cubic Y2O3, complex of Y-site Si and Y-site Ge, charge -2, C1 symmetry, local vibrational mode: the highest of 3, mainly a stretch of O-Si | DFT (r2SCAN) (remark: its lab check passed, but had no case like this) | isotope shift of the harmonic wavenumber (³⁰Si in place of ²⁸Si at the defect's Si) -11.5 cm-1 | isotope shift of the harmonic wavenumber (¹⁸O in place of ¹⁶O at an O 1.65 Å from the defect's Si) -25.2 cm-1